First-principles data

Task: estimate the HSE06 result for a substitutional Mn impurity at the Al site (Mn_Al) in wurtzite aluminium nitride (charge -1, spin 5/2, about C3v symmetry, nucleus: Al with 4 N at 1.85 to 1.90 Å, 3.09 Å from the atom with the most spin, mean of 3 alike) (remark: the isotropic part lacks core polarization).
Answer: isotropic ²⁷Al hyperfine coupling a 2.48 MHz and axial ²⁷Al hyperfine coupling b (A∥ = a + 2b) 0.65 MHz

Task: estimate the DD-PBE0 on HSE06 geometries result for a Cl–Si defect pair (Cl_O–Si_Al) in alpha-aluminum(III) oxide in R-3c, No. 167 (charge +1, spin 1/2, about C1 symmetry, nucleus: Al with 5 O at 1.78 to 2.01 Å and 1 Cl at 2.12 Å, 4.1 Å from the atom with the most spin) (remark: this charge is never the stable one; the isotropic part lacks core polarization).
Answer: isotropic ²⁷Al hyperfine coupling a 19.1 MHz and axial ²⁷Al hyperfine coupling b (A∥ = a + 2b) 1.50 MHz